{"formula": "monoclinic BeTi4O9", "sg": "No. 15", "xc": "DFT-r2SCAN", "r2SCAN-calculated ε_inf": 5.96}
{"formula": "hexagonal CaNb2CN2", "sg": "No. 194", "xc": "DFT-r2SCAN", "atomic volume [Å3/atom]": 12}
{"formula": "trigonal ScHf2N3", "sg": "No. 164", "case": "spin-orbit: if heavy", "xc": "the Boltzmann equation for a metal (r2SCAN, scaled by Ziman's formula, with PBEsol's spin-orbit correction)", "electron-phonon resistivity at 77 K in the Ziman approximation [μΩ-cm]": 1.58}
{"formula": "CaSc2Se4", "sg": "P2/m", "xc": "r2SCAN+rVV10", "magnetization M [μB per atom]": 0.0}
{"formula": "TiV11Ga3Si", "sg": "Cm", "case": "(12-1) surface", "xc": "DFT-PBEsol", "surface energy [J/m2]": 2.5}
{"formula": "(10-14) rhombohedral CsAu3 surface", "sg": "No. 166", "xc": "r2SCAN+rVV10", "surface energy [J/m2]": 0.6}
{"formula": "trigonal Li2VO2F (lithium vanadium oxyfluoride)", "sg": "No. 164", "case": "temperature: 300", "xc": "r2SCAN+U", "remark": "without scattering by spins", "lattice thermal conductivity along the most conductive direction at 300 K (BTE, r2SCAN+U) [W/(m K)]": 9.98, "average κL at 300 K without isotope scattering (r2SCAN+U, phonon BTE) [W/(m K)]": 7.57, "κL along a at 300 K (BTE, r2SCAN+U) [W/(m K)]": 9.15, "r2SCAN+U phonon thermal conductivity in the b direction at 300 K from the Boltzmann transport equation [W/(m K)]": 9.98, "κph ∥ c (300 K, BTE, r2SCAN with Hubbard U) [W/(m K)]": 3.52}
{"formula": "(01-12) rhombohedral Co2AlRh3S8 surface", "sg": "No. 166", "xc": "r2SCAN+rVV10", "remark": "may be polar", "surface energy [J/m2]": 1.1}
{"formula": "CaGa4As4", "sg": "P-3m1", "xc": "DFT-r2SCAN", "theoretical lowest direct bandgap [eV]": 0.43}
{"formula": "double perovskite Ca2FeOsO6", "xc": "r2SCAN+U", "theoretical Kane energy parameter of the lowest vertical band-to-band transition [eV]": 0.00, "theoretical offset of the absorption edge above Eg [eV]": 0.53, "optical anisotropy Δn (589 nm)": 0.185, "589 nm refractive index": 2.55}
{"formula": "orthorhombic CaCo2O4", "sg": "No. 63", "xc": "DFT-HSE06", "theoretical lowest direct bandgap [eV]": 2.94}
{"formula": "tetragonal KDyF4", "sg": "No. 123", "xc": "DFT-r2SCAN", "max. principal κL (300 K, BTE, r2SCAN) [W/(m K)]": 6.49}